We ran LDA on C4H8N3O4As (No. 1) (remark: doubtful) and found that its effective mass of electrons is 4.90 m_e.
When cadmium niobate (No. 12) is calculated with PBEsol, the effective mass of electrons is 1.34 m_e.
As measured, unstrained As2Te3 (C2/m) has an electron mass of 0.36 m_e (300 K). When monoclinic diarsenic tritelluride (+1% uniaxial strain along [001]) is calculated with rev-vdW-DF2 (remark: doubtful: the gap is so narrow that the bands may be inverted), the effective mass of electrons is 0.17 m_e.
When CBr3F3Ge (No. 12) (at 3 GPa) is calculated with optB88-vdW, the effective mass of electrons is 1.43 m_e.
We ran HSE06 on C12H12Br12 (No. 2) and found that its effective mass of electrons is 1.76 m_e.
We ran r2SCAN on Ca2LaAuSe4 (No. 65) and found that its effective mass of electrons is 0.26 m_e.
Measurements on SnO2 (P42/mnm) find an electron mass of 0.3 m_e (density-of-states). We ran LDA on tin(IV) oxide (No. 180) and found that its effective mass of electrons is 0.34 m_e.
We ran r2SCAN on BaPbSn2O6 (No. 38) and found that its effective mass of electrons is 0.28 m_e.
When C6H4BCl3N2Se (C2/m) is calculated with LDA, the effective mass of electrons is 2.92 m_e.
When Sr3PbH2 (No. 63) is calculated with r2SCAN, the effective mass of electrons is 0.23 m_e.
When Sn2GeS6 (No. 148) is calculated with r²SCAN+rVV10, the effective mass of electrons is 0.42 m_e.
When Rb8SeSTe2 (No. 10) is calculated with PBEsol, the effective mass of electrons is 0.31 m_e.
When Mg2GaVO6 (No. 146) (on the lattice of Mg2InVO6) is calculated with WC, the effective mass of electrons is 1.03 m_e.
When Hg2TlAlCl4 (No. 8) is calculated with LDA, the effective mass of electrons is 0.68 m_e.
When rhombohedral ScCuO2 is calculated with TASK, the effective mass of electrons is 0.73 m_e.
We ran TASK on Ga2SeTe2 (No. 44) (+0.75% uniaxial strain along [100]) (remark: doubtful) and found that its effective mass of electrons is 0.36 m_e.
When AuBSe2 (No. 122) is calculated with PBEsol, the effective mass of electrons is 0.09 m_e.
We ran r²SCAN+D3(BJ) on chloranil (C6Cl4O2) (at 3 GPa) (remark: doubtful) and found that its effective mass of electrons is 2.53 m_e.
When C14H12N2O4 (No. 2) (+1.6% biaxial strain in the (001) plane, other dimensions held) is calculated with r²SCAN+rVV10 (remark: doubtful), the effective mass of electrons is 3.39 m_e.
We ran LDA on Pb4H6Cl10Si4 (P-1) (at 4.5 GPa) and found that its effective mass of electrons is 0.56 m_e.
When C10H8FNO2S (P-1) is calculated with HISS (remark: doubtful), the effective mass of electrons is 4.44 m_e.
We ran MS0 on Pb4GaTaO8 (No. 65) (on the lattice of Ba4GaTaO8) and found that its effective mass of electrons is 0.46 m_e.
We ran r2SCAN on pyrochlore bismuth tin oxide (-2% biaxial strain in the (110) plane) and found that its effective mass of electrons is 0.39 m_e.
We ran EV93 on lead aluminate (No. 11) and found that its effective mass of electrons is 0.91 m_e.